Ca2Si(100) deposited on Ba2SnO4(001) by r2SCAN+rVV10 with HSE06 band edges -> valence offset (film less substrate) 4.18 eV, conduction offset (film less substrate) 0.432 eV